BaCa2Sb2 (space group #164); r²SCAN+rVV10; distance to the next valence band: 0.14 eV
C6H2N2S2 (space group #2); r²SCAN+rVV10; distance to the next valence band: 0.13 eV
CaAl2S4 (space group Cccm); r2SCAN; distance to the next valence band: 0.00 eV
Ta2NbO7F (space group #65); r2SCAN; distance to the next valence band: 0.20 eV
KNaPdF6 (space group #149); r2SCAN; distance to the next valence band: 0.01 eV
Cs2SiO2(OH)2 (space group #2); r2SCAN; distance to the next valence band: 0.02 eV
C14H28N2O6 (space group #2); r²SCAN+rVV10; distance to the next valence band: 0.03 eV
BaB2S6 (space group #64); r2SCAN; distance to the next valence band: 0.33 eV